{"formula": "KAg2", "sg": "Imma, No. 74", "xc": "HSE06", "remark": "without LO-TO splitting", "highest zone-center phonon frequency [cm⁻¹]": 131}